First-principles data

Q: What does HSE give for the (110) surface of Cd3BeTe4 (I-42m) (ending in Te over 2 Cd, from the bulk band edges)?
A: The E<sub>vac</sub> − E<sub>CBM</sub> is 3.60 eV.

Task: estimate the r²SCAN result for the (100) surface plane of ErPS (Pnma) (P termination above ErS, from the bulk band edges) (remark: 4f levels left out).
Answer: E<sub>vac</sub> − E<sub>CBM</sub> 4.13 eV

Q: What does HSE give for the (11-20) surface of Co2Sn3Te3 (R-3) (ending in 2 Sn over 2 Te, from the bulk band edges)?
A: The E<sub>vac</sub> − E<sub>CBM</sub> is 3.85 eV.

Q: What does r²SCAN give for the (11-1) surface plane of Cu<sub>2</sub>Ga<sub>2</sub>SeS<sub>3</sub> (C2) (GaS<sub>2</sub> termination above Cu, from the bulk band edges)?
A: The E<sub>vac</sub> − E<sub>CBM</sub> is 4.21 eV.

Q: What does r²SCAN+rVV10 give for the (110) surface plane of Ba<sub>3</sub>In<sub>2</sub>P<sub>4</sub> (C2/c) (InP termination above Ba, from the bulk band edges)?
A: The E<sub>vac</sub> − E<sub>CBM</sub> is 2.26 eV.

Q: What does HSE give for the (001) surface plane of RhPS (Pca2<sub>1</sub>) (P termination above Rh, from the bulk band edges)?
A: The E<sub>vac</sub> − E<sub>CBM</sub> is 4.48 eV.

Q: What does r²SCAN+rVV10 give for the (001) surface plane of Na(H<sub>3</sub>PO<sub>4</sub>)(HSO<sub>4</sub>) (P2<sub>1</sub>) (O termination above Na, from the bulk band edges)?
A: The E<sub>vac</sub> − E<sub>CBM</sub> is 1.34 eV.

Task: estimate the HSE result for the (110) surface plane of CsSbS<sub>2</sub> (P2<sub>1</sub>/c) (Cs termination above S, from the bulk band edges).
Answer: E<sub>vac</sub> − E<sub>CBM</sub> 2.05 eV

Q: What does r²SCAN give for the (100) surface plane of wakefieldite (yttrium orthovanadate) (O termination above YVO<sub>2</sub>, from the bulk band edges)?
A: The E<sub>vac</sub> − E<sub>CBM</sub> is 4.60 eV.

Q: What does HSE give for the (0001) surface plane of BaAl<sub>2</sub>O<sub>4</sub> (barium monoaluminate) (P6<sub>3</sub>22) (BaO termination above Al, from the bulk band edges)?
A: The E<sub>vac</sub> − E<sub>CBM</sub> is 0.50 eV.

Q: What does r²SCAN give for the (10-1) surface plane of Ba<sub>6</sub>Si<sub>2</sub>O (P2<sub>1</sub>/c) (Ba termination above Ba and Ba, from the bulk band edges)?
A: The E<sub>vac</sub> − E<sub>CBM</sub> is 1.89 eV.

Task: estimate the HSE result for the (001) surface of LaBO3 (Pnma) (ending in O over La, from the bulk band edges).
Answer: E<sub>vac</sub> − E<sub>CBM</sub> -0.57 eV

Q: What does HSE give for the (001) surface of K2TiF5 (Pnma) (ending in K over 2 F, K and 2 F, from the bulk band edges)?
A: The E<sub>vac</sub> − E<sub>CBM</sub> is 0.37 eV.

Q: What does HSE give for the (10-2) surface plane of Co<sub>2</sub>B<sub>2</sub>O<sub>5</sub> (cobalt pyroborate) (P-1) (O termination above O and Co<sub>2</sub>B<sub>2</sub>O, from the bulk band edges)?
A: The E<sub>vac</sub> − E<sub>CBM</sub> is 2.06 eV.

Q: What does HSE give for the (10-2) surface plane of Sb<sub>3</sub>AsSe<sub>6</sub> (P2<sub>1</sub>/m) (Se termination above Se and SbAsSe<sub>3</sub>, from the bulk band edges)?
A: The E<sub>vac</sub> − E<sub>CBM</sub> is 4.64 eV.

Q: What does r²SCAN give for the (100) surface of type-II clathrate Ge (Fd-3m) (ending in 2 Ge over 4 Ge, from the bulk band edges)?
A: The E<sub>vac</sub> − E<sub>CBM</sub> is 4.44 eV.
Experiment gives Ge (cubic, Fd-3m) an electron affinity of 4.13 eV.